Calculated properties

## hydroxylated monoclinic-phase HfO2 (-111), OH site density 2.3 per nm² terminal plus 2.3 per nm² bridging, reaction Cr(CO)6 → Cr(CO)5* + CO (neutral ligand's displacement), 1.31 nm² cell
transition-state theory on r2SCAN+rVV10 results
remark: not checked against measurements; the barrier may be largely the molecule's release from another site
log₁₀ of the rate of crossing the barrier from the gas, per free site, in s⁻¹, at p = 1 Torr and T = 100 °C: -8.1
log₁₀ of the rate of crossing the barrier from the gas, per free site, in s⁻¹, at p = 1 Torr and T = 200 °C: -6.1
log₁₀ of the rate of crossing the barrier from the gas, per free site, in s⁻¹, at p = 1 Torr and T = 300 °C: -4.8
log₁₀ of the rate of crossing the barrier from the gas, per free site, in s⁻¹, at p = 1 Torr and T = 400 °C: -3.8

## F-covered Ge(111), reaction H(g) + F* → HF(g) (abstraction by a radical) at a surface Ge atom, 1.25 nm² cell
transition-state theory on HSE06-D3(BJ)//r2SCAN+rVV10 with a CCSD(T) cluster correction results
remark: r2SCAN+rVV10 missed its lab check on barriers
log₁₀ of the rate of crossing the barrier from the gas, per free site, in s⁻¹, at p = 1 Torr and T = 300 °C: 0.9
log₁₀ of the rate of crossing the barrier from the gas, per free site, in s⁻¹, at p = 1 Torr and T = 400 °C: 1.7
log₁₀ of the rate of crossing the barrier from the gas, per free site, in s⁻¹, at p = 1 Torr and T = 500 °C: 2.3

## H-terminated Ge0.875Sn0.125(001)-(2×1) apart from the reaction site, pseudomorphically strained to Ge (−1.9%), reaction SiH2Cl2(g) → SiH2Cl* + Cl* (dissociative adsorption) at the two atoms of one dimer (bare Ge and bare Ge), 2.56 nm² cell
transition-state theory on r2SCAN+rVV10 results
remark: this method missed its lab check on barriers; one random arrangement of the alloy
log₁₀ of the rate of crossing the barrier from the gas, per free site, in s⁻¹, at p = 1 Torr and T = 300 °C: 0.3
log₁₀ of the rate of crossing the barrier from the gas, per free site, in s⁻¹, at p = 1 Torr and T = 400 °C: 0.4
log₁₀ of the rate of crossing the barrier from the gas, per free site, in s⁻¹, at p = 1 Torr and T = 500 °C: 0.6
log10[k(300 °C)/s⁻¹], starting from the adsorbed state: 7.6
log10[k(400 °C)/s⁻¹], starting from the adsorbed state: 8.2
log10[k(500 °C)/s⁻¹], starting from the adsorbed state: 8.6

## α-Al2O3(0001) hydroxylated to 5.1 terminal OH/nm² and 5.1 bridging OH/nm², reaction O-H* + GaMe3 → O-GaMe2* + CH4 (first ligand exchange), 1.37 nm² cell
transition-state theory on HSE06-D3(BJ)//r2SCAN+rVV10 results
remark: r2SCAN+rVV10 missed its lab check on barriers
base-10 logarithm of the forward reaction rate (s⁻¹ per vacant site) for the gaseous reactant at 1 Torr and 100 °C: 1.6
base-10 logarithm of the forward reaction rate (s⁻¹ per vacant site) for the gaseous reactant at 1 Torr and 200 °C: 1.1
base-10 logarithm of the forward reaction rate (s⁻¹ per vacant site) for the gaseous reactant at 1 Torr and 300 °C: 0.8
base-10 logarithm of the forward reaction rate (s⁻¹ per vacant site) for the gaseous reactant at 1 Torr and 400 °C: 0.5
base-10 log of the elementary-step rate constant, in s⁻¹, from the adsorbed initial state at 100 °C: 2.8
base-10 log of the elementary-step rate constant, in s⁻¹, from the adsorbed initial state at 200 °C: 4.8

## β-Si3N4(0001) with 6.0 F and 6.0 NH per nm², etch step (*N)2SiF2 + HCl(g) → (*N)SiClF2 + *NH (HCl breaking the Si-N back bond; once the site has reacted with 1 HF; the site also has a dative bond to *NH2), 1.50 nm² cell
transition-state theory on RPBE//r2SCAN+rVV10 results
remark: r2SCAN+rVV10 missed its lab check on barriers
base-10 logarithm of the reaction rate in s⁻¹ per unoccupied site, starting from the gaseous reactant at 1 Torr and 25 °C: -46.5
base-10 logarithm of the reaction rate in s⁻¹ per unoccupied site, starting from the gaseous reactant at 1 Torr and 250 °C: -25.7
base-10 logarithm of the reaction rate in s⁻¹ per unoccupied site, starting from the gaseous reactant at 1 Torr and 600 °C: -14.6

## adsorbate-free α-MoO3(010), ligand transfer O* + WOF4 → O-WOF3* + F*, which hands F to a top Mo atom (originally bonded to 6 O), 1.29 nm² cell
transition-state theory on ωB97M-V//r2SCAN+rVV10 results
remark: not checked against measurements; a higher saddle may lie on the way; a lower path may exist; the slab may be too thin
log10 of the rate per vacant site in s⁻¹ for barrier crossing from the gas phase, 1 Torr and 150 °C: -8.2
log10 of the rate per vacant site in s⁻¹ for barrier crossing from the gas phase, 1 Torr and 250 °C: -6.6
log10 of the rate per vacant site in s⁻¹ for barrier crossing from the gas phase, 1 Torr and 350 °C: -5.5
log10 of the kinetic constant in s⁻¹ for the adsorbed molecule passing over the barrier at 150 °C: -2.9
log10 of the kinetic constant in s⁻¹ for the adsorbed molecule passing over the barrier at 250 °C: 0.0
log10 of the kinetic constant in s⁻¹ for the adsorbed molecule passing over the barrier at 350 °C: 1.9

## pristine bixbyite In2O3(111) surface, ligand transfer O* + POCl3 → O-POCl2* + Cl*, which hands Cl to a top In atom (originally bonded to 5 O), 1.78 nm² cell
transition-state theory on RPBE//r2SCAN+rVV10 results
remark: not checked against measurements; the ligand ends on another atom; this method's largest rise lies between other states
log10 of the rate per vacant site in s⁻¹ for barrier crossing from the gas phase, 1 Torr and 350 °C: -4.4

## bare monoclinic ZrO2(001), etch step CF4(g) → CF3 (on 1 O and 1 Zr) + F (on 2 Zr) (CF4 breaking its C-F bond), 1.07 nm² cell
transition-state theory on rev-vdW-DF2//r2SCAN+rVV10 results
remark: not checked against measurements; the surface is metastable, as it has a lower form
base-10 logarithm of the reaction rate in s⁻¹ per unoccupied site, starting from the gaseous reactant at 1 Torr and 25 °C: -18.8
base-10 logarithm of the reaction rate in s⁻¹ per unoccupied site, starting from the gaseous reactant at 1 Torr and 250 °C: -9.9
base-10 logarithm of the reaction rate in s⁻¹ per unoccupied site, starting from the gaseous reactant at 1 Torr and 600 °C: -4.9
log base 10 of the per-second reaction rate constant of the adsorbed species at 25 °C: -11.4
log base 10 of the per-second reaction rate constant of the adsorbed species at 250 °C: -1.3

## amorphous SiO2 with a surface OH density of 4.1 nm⁻², etch step (*O)SiF3 + Cl2(g) → *OCl + SiClF3(g) (Cl2 breaking the last Si-O back bond; once the site has reacted with 1 HF), at the Si that starts bonded to F at 1.56, F at 1.57, F at 1.58 and O at 1.59 Å, whose 1.59 Å bond breaks, 1.45 nm² cell
transition-state theory on RPBE//r2SCAN+rVV10 results
remark: r2SCAN+rVV10 missed its lab check on barriers; a lower path may exist; one patch of a glass that a learned potential made; one site of one small amorphous model; the surface is metastable, as it has a lower form
base-10 logarithm of the reaction rate in s⁻¹ per unoccupied site, starting from the gaseous reactant at 1 Torr and 25 °C: -62.9
base-10 logarithm of the reaction rate in s⁻¹ per unoccupied site, starting from the gaseous reactant at 1 Torr and 250 °C: -35.1
base-10 logarithm of the reaction rate in s⁻¹ per unoccupied site, starting from the gaseous reactant at 1 Torr and 600 °C: -20.2

## otherwise H-terminated 4H-SiC(000-1) with bilayer steps, reaction H(g) + F* → HF(g) (abstraction by a radical) at a surface Si atom at a step's edge, a neighbouring Si bears H, 2.62 nm² cell
transition-state theory on ωB97M-V//r2SCAN+rVV10 with a CCSD(T) cluster correction results
remark: r2SCAN+rVV10 missed its lab check on barriers
log₁₀ of the rate of crossing the barrier from the gas, per free site, in s⁻¹, at p = 1 Torr and T = 1100 °C: -1.5
log₁₀ of the rate of crossing the barrier from the gas, per free site, in s⁻¹, at p = 1 Torr and T = 1350 °C: -0.3
log₁₀ of the rate of crossing the barrier from the gas, per free site, in s⁻¹, at p = 1 Torr and T = 1600 °C: 0.6

## uncovered Re(0001) surface, etch step CH3F(g) → CH3 (on 3 Re) + F (on 3 Re) (CH3F breaking its C-F bond), 1.05 nm² cell
transition-state theory on RPBE//r2SCAN+rVV10 results
remark: not checked against measurements
log10 of the rate per vacant site in s⁻¹ for barrier crossing from the gas phase, 1 Torr and 25 °C: -19.0
log10 of the rate per vacant site in s⁻¹ for barrier crossing from the gas phase, 1 Torr and 250 °C: -9.2
log10 of the rate per vacant site in s⁻¹ for barrier crossing from the gas phase, 1 Torr and 600 °C: -3.7

## silicon (110) surface with one Si–H bond per top-layer atom, reaction Si-H* + InMe3 → Si-InMe2* + CH4 (ligand exchange on a hydrogen-ended surface), 1.25 nm² cell
transition-state theory on HSE06-D3(BJ)//r2SCAN+rVV10 results
remark: not checked against measurements
base-10 logarithm of the forward reaction rate (s⁻¹ per vacant site) for the gaseous reactant at 1 Torr and 100 °C: -10.2
base-10 logarithm of the forward reaction rate (s⁻¹ per vacant site) for the gaseous reactant at 1 Torr and 200 °C: -8.0
base-10 logarithm of the forward reaction rate (s⁻¹ per vacant site) for the gaseous reactant at 1 Torr and 300 °C: -6.6
base-10 logarithm of the forward reaction rate (s⁻¹ per vacant site) for the gaseous reactant at 1 Torr and 400 °C: -5.5
base-10 log of the elementary-step rate constant, in s⁻¹, from the adsorbed initial state at 100 °C: -4.5
base-10 log of the elementary-step rate constant, in s⁻¹, from the adsorbed initial state at 200 °C: -0.9

## OH/H2O-terminated GaN(0001) in a 3:1 ratio over all outermost Ga atoms, reaction O-H* + TiCl4 → O-TiCl3* + HCl (first ligand exchange), 1.05 nm² cell
transition-state theory on r2SCAN+rVV10 results
remark: this method missed its lab check on barriers; a higher saddle may lie on the way; other bonds change too; the polar slab has an unscreened field; the saddle may be that of another motion
log₁₀ of the rate of crossing the barrier from the gas, per free site, in s⁻¹, at p = 1 Torr and T = 300 °C: 1.4
log₁₀ of the rate of crossing the barrier from the gas, per free site, in s⁻¹, at p = 1 Torr and T = 400 °C: 1.4
log10[k(100 °C)/s⁻¹], starting from the adsorbed state: -4.8
log10[k(200 °C)/s⁻¹], starting from the adsorbed state: -0.8
log10[k(300 °C)/s⁻¹], starting from the adsorbed state: 1.7
log10[k(400 °C)/s⁻¹], starting from the adsorbed state: 3.6

## otherwise bare GaSb(110), reaction H2(g) + Cl* → H* + HCl(g) (exchange with a surface group; the molecule's H atom bonds to the surface group's Cl atom, and the rest of the molecule stays on the surface) at a surface Ga atom, a neighbouring Sb bears H, 1.58 nm² cell
transition-state theory on ωB97M-V//r2SCAN+rVV10 results
remark: not checked against measurements; the products lie above the transition state
log₁₀ of the rate of crossing the barrier from the gas, per free site, in s⁻¹, at p = 1 Torr and T = 400 °C: -3.7
log₁₀ of the rate of crossing the barrier from the gas, per free site, in s⁻¹, at p = 1 Torr and T = 550 °C: -2.4
log₁₀ of the rate of crossing the barrier from the gas, per free site, in s⁻¹, at p = 1 Torr and T = 700 °C: -1.5

## amorphous HfF4, ligand transfer F* + CCl4 → Cl* + CFCl3, which hands Cl to a top Hf atom (originally bonded to 6 F), 1.39 nm² cell
transition-state theory on RPBE//r2SCAN+rVV10 results
remark: r2SCAN+rVV10 missed its lab check on barriers; one site of one small amorphous model; the saddle may be that of another motion
log10 of the rate per vacant site in s⁻¹ for barrier crossing from the gas phase, 1 Torr and 150 °C: -13.4
log10 of the rate per vacant site in s⁻¹ for barrier crossing from the gas phase, 1 Torr and 250 °C: -10.5
log10 of the rate per vacant site in s⁻¹ for barrier crossing from the gas phase, 1 Torr and 350 °C: -8.6

## free sheet of graphene, etch step O2(g) → 2 O (each on 2 C) (O2 breaking its O-O bond), 1.30 nm² cell
transition-state theory on rev-vdW-DF2//r2SCAN+rVV10 results
remark: not checked against measurements; a lower path may exist
log10 of the rate per vacant site in s⁻¹ for barrier crossing from the gas phase, 1 Torr and 25 °C: -48.4
log10 of the rate per vacant site in s⁻¹ for barrier crossing from the gas phase, 1 Torr and 250 °C: -26.9
log10 of the rate per vacant site in s⁻¹ for barrier crossing from the gas phase, 1 Torr and 600 °C: -15.3
log10 of the kinetic constant in s⁻¹ for the adsorbed molecule passing over the barrier at 25 °C: -41.4

## a-Si2N2O (1.7 NH2 nm⁻², 3.4 OH nm⁻², 3.4 NH nm⁻²), etch step (*N)(*O)2Si(NH2) + HCl(g) → (*O)2SiCl(NH2) + *NH (HCl breaking the Si-N back bond), at the Si that starts bonded to O at 1.63, O at 1.64, N at 1.71 and N at 1.72 Å, whose 1.72 Å bond breaks, 1.18 nm² cell
transition-state theory on rev-vdW-DF2//r2SCAN+rVV10 results
remark: r2SCAN+rVV10 missed its lab check on barriers; its edge-sharing tetrahedra may be unusually reactive; one patch of a glass that a learned potential made; one site of one small amorphous model; the surface is metastable, as it has a lower form
base-10 logarithm of the reaction rate in s⁻¹ per unoccupied site, starting from the gaseous reactant at 1 Torr and 250 °C: -2.8
base-10 logarithm of the reaction rate in s⁻¹ per unoccupied site, starting from the gaseous reactant at 1 Torr and 600 °C: -0.7

## 2×2 Al-adatom reconstruction of clean AlN(0001), reaction PH3(g) → PH2* + H* (dissociative adsorption; PH2 goes to the Al rest atom and H to the Al adatom) at an adatom and the nearest rest atom (bare Al and bare Al), 1.00 nm² cell
transition-state theory on RPBE//r2SCAN+rVV10 results
remark: r2SCAN+rVV10 missed its lab check on barriers; a lower path may exist; one fragment hasn't reached its own site
base-10 logarithm of the forward reaction rate (s⁻¹ per vacant site) for the gaseous reactant at 1 Torr and 1350 °C: 2.5
base-10 logarithm of the forward reaction rate (s⁻¹ per vacant site) for the gaseous reactant at 1 Torr and 1600 °C: 2.6
base-10 log of the elementary-step rate constant, in s⁻¹, from the adsorbed initial state at 1100 °C: 11.2
base-10 log of the elementary-step rate constant, in s⁻¹, from the adsorbed initial state at 1350 °C: 11.5
base-10 log of the elementary-step rate constant, in s⁻¹, from the adsorbed initial state at 1600 °C: 11.8

## hydroxylated wurtzite ZnO(0001) with 5.6 bridging OH/nm², reaction O-Sn(OMe)3* + H2O → O-Sn(OH)(OMe)2* + MeOH (co-reactant's ligand exchange; following O-H* + Sn(OMe)4 → O-Sn(OMe)3* + MeOH; the grafted Sn is bonded to one O and one OH of the surface), 1.08 nm² cell
transition-state theory on rev-vdW-DF2//r2SCAN+rVV10 results
remark: r2SCAN+rVV10 missed its lab check on barriers; a higher saddle may lie on the way; the barrier may be largely the molecule's release from another site; the polar slab has an unscreened field; the products lie above the transition state
log₁₀ of the rate of crossing the barrier from the gas, per free site, in s⁻¹, at p = 1 Torr and T = 400 °C: 4.6
log10[k(100 °C)/s⁻¹], starting from the adsorbed state: 3.5
log10[k(200 °C)/s⁻¹], starting from the adsorbed state: 5.7
log10[k(300 °C)/s⁻¹], starting from the adsorbed state: 7.2
log10[k(400 °C)/s⁻¹], starting from the adsorbed state: 8.2

## clean InP(110), etch step *In + *PH2 + HBr(g) → *In-Br + PH3(g) (HBr turning PH2 into PH3; once the site has reacted with 2 HBr), 1.47 nm² cell
transition-state theory on rev-vdW-DF2//r2SCAN+rVV10 results
remark: not checked against measurements; a lower path may exist; the reference surface relaxed to a lower form
log10 of the rate per vacant site in s⁻¹ for barrier crossing from the gas phase, 1 Torr and 250 °C: 4.1
log10 of the rate per vacant site in s⁻¹ for barrier crossing from the gas phase, 1 Torr and 600 °C: 3.8
log10 of the kinetic constant in s⁻¹ for the adsorbed molecule passing over the barrier at 25 °C: 10.4
log10 of the kinetic constant in s⁻¹ for the adsorbed molecule passing over the barrier at 250 °C: 11.3
log10 of the kinetic constant in s⁻¹ for the adsorbed molecule passing over the barrier at 600 °C: 11.9

## Si0.5Ge0.5(100)-(2×1), with one Cl on each dimer atom, etch step (*Ge)(*Si)SiCl2 + HCl(g) → (*Ge)SiCl3 + *SiH (HCl breaking the Si-Si back bond; once the site has reacted with 1 HCl), 1.22 nm² cell
transition-state theory on HSE06-D3(BJ)//r2SCAN+rVV10 with a ωB97M-V cluster correction results
remark: r2SCAN+rVV10 missed its lab check on barriers; includes the strain of a crowded layer; one random arrangement of the alloy; other bonds change too
base-10 logarithm of the reaction rate in s⁻¹ per unoccupied site, starting from the gaseous reactant at 1 Torr and 25 °C: -28.5
base-10 logarithm of the reaction rate in s⁻¹ per unoccupied site, starting from the gaseous reactant at 1 Torr and 250 °C: -15.2
base-10 logarithm of the reaction rate in s⁻¹ per unoccupied site, starting from the gaseous reactant at 1 Torr and 600 °C: -8.0
log base 10 of the per-second reaction rate constant of the adsorbed species at 25 °C: -22.4
log base 10 of the per-second reaction rate constant of the adsorbed species at 250 °C: -8.2